| Formula | Space group | Case | Method | Remark | Result |
|---|---|---|---|---|---|
| hydroxylated monoclinic ZrO2(-111), with 4.5 bridging OH per nm² | - | reaction butanal → butanal* (bound by its C and its O), 1.33 nm² cell | r2SCAN+rVV10 | - | length of the new C-O bond in the product 1.58 Å; length of the new O-Zr bond in the product 2.17 Å |
| the reaction AlI2* + CuI* → AlI3* + Cu* on Al-terminated θ-CuAl2(001) | - | - | optB88-vdW//rev-vdW-DF2 | this method puts whole depositions too far uphill; the surface itself rearranges | reaction energy (each species adsorbed separately) 0.30 eV |
| a free-standing (111) film of 8 cation layers cut from monoclinic (P21/c) Hf0.5Zr0.5O2 | - | Hf and Zr in alternate planes, in-plane lattice relaxed, with areas as cut, bare | r2SCAN+rVV10 | not checked against measurements | mean bond length of O bound to 2 cations (at the face with the lower vacuum level) 1.99 Å; mean Bader charge of O bound to 2 cations (at the face with the lower vacuum level) -1.26 e; mean bond length of O bound to 3 cations (at the face with the lower vacuum level) 2.14 Å; mean Bader charge of O bound to 3 cations (at the face with the lower vacuum level) -1.33 e; mean bond length of O bound to 4 cations (at the face with the lower vacuum level) 2.20 Å; mean Bader charge of O bound to 4 cations (at the face with the lower vacuum level) -1.35 e |
| orthorhombic ZrSi2 | Cmcm, No. 63 | Si on the Zr site (Si_Zr) | r2SCAN + defect scattering theory | not checked against measurements | residual resistivity in the dilute limit (averaged over directions) 18.8 μΩ cm per at.%; residual resistivity in the dilute limit (along a) 13.7 μΩ cm per at.%; residual resistivity in the dilute limit (along b) 30.9 μΩ cm per at.%; residual resistivity in the dilute limit (along c) 11.9 μΩ cm per at.% |
| MoI + I⁺ + 2e⁻ channel in the electron ionization of gas-phase MoI2 | - | - | PBE0-D3(BJ)//ωB97X-D3(BJ) | not checked against measurements; includes a large, rough spin-orbit shift | thermochemical threshold energy at 0 K 12.94 eV |
| clean Si(100)-p(2×2) buckled-dimer surface after addition of 1.7 F atoms per nm² | - | recoil ejection of F from the surface, T = 0 K, cell area A = 1.18 nm², E_recoil = 6.785 eV, outward and ⊥ surface, outermost F bound to 1 surface Si, single trajectory | r2SCAN molecular dynamics | - | gain in potential energy (at 6.78 fs) 1.57 eV; gain in potential energy (at 14.93 fs) 3.22 eV; gain in potential energy (at 23.28 fs) 4.23 eV; gain in potential energy (at 35.69 fs) 5.06 eV; gain in potential energy (at 50.7 fs) 5.51 eV; gain in potential energy (at 67.66 fs) 5.61 eV |
| initially bare Ge(100), with buckled dimers (p(2×2)), after adsorbing 4.7 Br per nm² | - | reaction Br(g) → Br(surface), 1.28 nm² cell | RPBE//r2SCAN+rVV10 | r2SCAN+rVV10 missed its lab check on metals | mean reaction energy (from zero up to this coverage) -2.55 eV |
| gas-phase dissociative electron attachment e⁻ + Pt(MeCp)Me3 → Pt(MeCp)Me2 + CH3⁻ | - | - | ωB97M-V//ωB97X-D3(BJ) | not checked against measurements | thermochemical threshold energy at 0 K 2.16 eV |
| the reaction MoF5* → MoF4* + F* on Si-terminated tetragonal MoSi2(112) | - | - | harmonic transition-state theory on rev-vdW-DF2 | this method missed its lab check on barriers; further bonds break past the saddle | log10 of the forward rate constant in s⁻¹ (200 °C) 10.9; log10 of the forward rate constant in s⁻¹ (300 °C) 11.2; log10 of the forward rate constant in s⁻¹ (400 °C) 11.4; log10 of the backward rate constant in s⁻¹ (300 °C, per site at unit coverages) 2.3; log10 of the reaction probability per collision from the gas (300 °C) 0.0 |
| AlAs | - | Al-site Hf (Hf_Al) | DD-RSH-CAM | a further charge may be stable; this method missed its lab check | highest stable charge 1 e; lowest stable charge 0.00 e |
| clean (001) face of TiSi2 in the C54 structure | - | Mo atom (in F4Mo; bonded to 4 F, and to 2 Si of the surface) of reacted MoF6 (split into F4Mo (on Si and Ti) and 2 × F (on Ti)), at a coverage of 0.64/nm² | r2SCAN+rVV10 | the thin slab distorts; the surface is metastable, as it has a lower form; other products may be lower | shortest bond length Mo-F 1.89 Å; longest bond length Mo-F 2.07 Å; shortest bond length Mo-Si (to the surface) 2.49 Å; longest bond length Mo-Si (to the surface) 2.50 Å; height above the adsorbate-free surface's top heavy atom 1.9 Å |
| Si0.5Ge0.5(100)-2×1 with 1 ML of H (one on every dimer atom) | - | O atom (in CH3O2; bonded to H and C) of reacted HCOOH (turned into CH3O2 (with H from the slab, on Si)), at a coverage of 0.82/nm² | r2SCAN on r2SCAN+rVV10 geometries | one random arrangement of the alloy; other products may be lower | Bader charge of O (ground state) -1.16 e; Bader charge of O (with the core hole, counting its charge) -0.74 e; adsorbate's gain of Bader electrons with the core hole (which overstates the charge transfer) 0.18 |
| gas-phase protolysis MoO2Br2 + (CH3)2NNH2 → MoO2(CH3N(CH3)NH)Br + HBr | - | - | PBE0-D3(BJ)//ωB97X-D3(BJ) | the same calculation in ωB97M-V missed its lab check on activation energies; the saddle lies below the separated products | activation enthalpy at 298 K (from separated reactants, singlet path) -1.9 kJ/mol |
| layer of adsorbed CH3O on the Al-terminated γ-TiAl(110) slab | - | cell cross-section 1.37 nm^2 | r2SCAN+rVV10//rev-vdW-DF2 | not checked against measurements; the surface itself rearranges; at best metastable in rev-vdW-DF2; may be far too high, as forms that rebuild the surface were set aside; the slab's lower magnetic state isn't used | mean formation energy per adsorbate (11.7 per nm², against CH4(g), H2O(g) and H2(g)) 0.13 eV; mean formation energy per adsorbate (13.1 per nm², against CH4(g), H2O(g) and H2(g)) 0.35 eV |
| gas-phase reaction SiH3OC(CF3)(CHC(CF3)(O)) → SiHOC(CF3)(CHC(CF3)(O)) + H2 | - | - | ωB97M-V//PBE0-D3(BJ) | not checked against measurements; a ground state's spin is unsure | reaction enthalpy at 298 K 106.7 kJ/mol |
| amorphous oxide of In and Ga in the atomic ratio 1:1 | - | Ga atom (neighbours O at 1.82, 1.86 and 1.96 Å; H at 1.61 Å; nearest metal Ga at 2.86 Å; 1.61 Å from the defect) at interstitial H (charge -1; as H on metal; nearest metals Ga at 1.6 Å, Ga at 2.0 Å, Ga at 2.8 Å, In at 3.2 Å and In at 3.2 Å) | HSE06 ΔSCF on r2SCAN geometries | not checked against measurements; a learned potential made the glass; usually not the lowest form at this charge; without the cell's charged background, about 0.2 eV higher per unit of positive charge | core-level Ga 2p binding-energy shift (relative to its element's mean in the defect-free film) -0.23 eV |